PBE0-D3(BJ) run on gas-phase reaction HfBr(OMe)3 → HfBr(OMe)2 + OMe finished: Hf-O internuclear distance to the outgoing ligand in the undissociated reactant = 1.896 Å, Wiberg-Mayer bond order to the leaving group (total) = 1.03, relaxed force constant of the bond that breaks = 435 N/m, Q_Bader(L), L = leaving ligand, reactant geometry = -0.64 e, vertical bond dissociation energy, electronic energy only = 517 kJ mol⁻¹
PBE0-D3(BJ) run on the gas-phase reaction Hf(NMe2)(OiPr)3 → Hf(NMe2)(OiPr)2 + OiPr finished: Hf-O internuclear distance to the outgoing ligand in the undissociated reactant = 1.929 Å, Wiberg-Mayer bond order to the leaving group (total) = 0.96, relaxed force constant of the bond that breaks = 341 N/m, Q_Bader(L), L = leaving ligand, reactant geometry = -0.67 e, vertical bond dissociation energy, electronic energy only = 518 kJ mol⁻¹
PBE0-D3(BJ) run on gas-phase reaction Hf(NMe2)4(thf) → Hf(NMe2)4 + THF, thf: tetrahydrofuran finished: Hf-O internuclear distance to the outgoing ligand in the undissociated reactant = 2.464 Å, Wiberg-Mayer bond order to the leaving group (total) = 0.20, relaxed force constant of the bond that breaks = 41 N/m, Q_Bader(L), L = leaving ligand, reactant geometry = 0.01 e, vertical bond dissociation energy, electronic energy only = 84 kJ mol⁻¹
PBE0-D3(BJ) run on the gas-phase reaction Hf(NEtMe)(OMe)3 → Hf(NEtMe)(OMe)2 + OMe finished: Hf-O internuclear distance to the outgoing ligand in the undissociated reactant = 1.920 Å, Wiberg-Mayer bond order to the leaving group (total) = 0.95, relaxed force constant of the bond that breaks = 386 N/m, Q_Bader(L), L = leaving ligand, reactant geometry = -0.68 e, vertical bond dissociation energy, electronic energy only = 507 kJ mol⁻¹